DFT results

According to rVV10, BaTeSe$_{2}$ (space group C2/c, no. 15) (remark: doubtful: the gap is so narrow that the bands may be crossed or inverted) has a computed VBM–CBM gap of 0.13 eV.

At the HSEsol level, the (010) face of AuLiP$_{2}$ (space group C2/m, no. 12) (film thickness 11.3 Å) shows a computed VBM–CBM gap of 0.00 eV.

According to HSE12s, the (110) face of FeNi (space group I4$_{1}$/amd, no. 141) (film thickness 9.9 Å) has a computed VBM–CBM gap of 0.00 eV.

According to HSE, ZnNb (space group P4/nmm, no. 129) has a computed VBM–CBM gap of 0.00 eV.

At the r²SCAN level, a slab cut parallel to the (100) plane of Tl$_{3}$Na$_{2}$Br$_{5}$ (thickness t ≈ 13 Å (ordered-cell indices), Cs substitution at the outermost Tl sites) shows a computed VBM–CBM gap of 3.62 eV.

At the HSE level, the (100) surface of Sr2In2O5 (space group C2/m) (4.8 Å film) shows a computed VBM–CBM gap of 2.31 eV.

At the HSE level, the (010) surface of Zn3SSe2 (space group Cc) (11.8 Å film) shows a computed VBM–CBM gap of 2.90 eV.

According to optB86b-vdW, In$_{2}$Pd$_{3}$Sb (space group Cmcm, no. 63) has a computed VBM–CBM gap of 0.00 eV.